First-principles data

Ba2Zn2Al (C2/m), (010) surface, 4.9 Å film; r2SCAN; average nearest-neighbour interatomic distance 2.832 angstrom; separation of the film's two opposite outermost atomic planes 3.948 angstrom; smallest interatomic separation 2.394 angstrom
CaMg5La4 (P4/mmm, No. 123); SevenNet-l3i5 (machine-learned potential); average volume per atom 31 Å³/atom
Y2FeC2 (C2/m, No. 12), neutral point defect V_{C} (next to 2 Fe), 30-atom cell; HSE12; DOS within ~0.4 eV of EF 0.238 states/eV per atom; spin polarization around the Fermi energy -22.69 %; net magnetic moment of the simulation cell (spin only) 14.26 μ_B; maximum atom-resolved spin moment 3.170 μ_B
double perovskite La2NiTiO6(010), 8.3 Å film; HSE06; conduction band minimum below the vacuum level 2.5 eV
Ti6Co7(10-11) (R-3m, No. 166), 4.0 Å film; PBEsol; magnetization M 0.2 μ_B/atom
palladium silicide (P31m, No. 157), point defect Cu_{Pd} (4-fold site), 1 in 18; r2SCAN; DOS within ~0.4 eV of EF 0.176 states/eV per atom
VCuGa2 (P4/mmm, No. 123), neutral vanadium-on-Cu antisite, 32-atom cell, from the pure elements; PBEsol; energy of formation 0.6 eV
Ru3GeSi2(110) (P4/mmm, No. 123), 4.2 Å film; PBEsol; computed Eg 0.0 eV